Computed values

formula & case & theory & remark & relative energy of the transition state, with the separated reactants as zero [eV] \\
\hline
amorphous SiO$_2$ with 4.1 F/nm² & etch step (*O)2SiF2 + Cl(g) → (*O)SiClF2 + *O• (Cl• breaking the Si-O back bond, from the Si side; once the site has reacted with 1 HF), at a site where one Si atom starts bonded to F at 1.56, F at 1.57, O at 1.60, O at 1.60 Å, 1.45 nm² cell & rev-vdW-DF2//r²SCAN+rVV10 & r2SCAN+rVV10 missed its lab check on barriers; one patch of a glass that a learned potential made; one site of one small amorphous model; semilocal DFT tends to lower or remove radicals' barriers; the surface is metastable, as it has a lower form; without the halogen atom's spin-orbit coupling & 0.85 \\